Simulation summary

r2SCAN on r2SCAN+rVV10 geometries gives an antipolar Pbca Hf0.5Zr0.5O2 (100) slab in vacuum (6 cation layers) (indexed with a = 10.0 Å, b = 5.2 Å, c = 5.1 Å, alternating Hf/Zr layers, coverage of 3 H2O per 27 Å² surface cell on each side) (remark: the same calculation in r2SCAN+rVV10 missed its lab check; the bare film is only metastable) an E_ads per H2O on the clean slab (negative if exothermic) of -1.364 eV.
one-shot HSE06 on r2SCAN+rVV10 orbitals and geometries gives a slab model of the orthorhombic Pca21 ZrO2 (111) surface (free-standing, 5 cation layers) (polar direction c, strained -1.5% along both in-plane directions, compensating ions added per 44 Å² cell: 1 OH⁻ on the positive side, 1 H⁺ on the negative side) (remark: not checked against measurements; the bare film is only metastable) an E_ads per charge pair put on the faces of the bare film by taking up H2O (negative if favourable) of -2.037 eV.
r2SCAN on r2SCAN+rVV10 geometries predicts that a slab model of the orthorhombic Pca21 HfO2 (101) surface (free-standing, 12 cation layers) (polar along c, F⁻ addition (positive face) paired with O-to-F exchange (negative face), 1 of each per cell, in-plane area 36 Å²) (remark: not checked against measurements; the bare film is only metastable) has an energy change ΔE on adding charges to the faces of the bare film by uptake of HF and loss of H2O (per pair, negative when favoured) of -5.010 eV.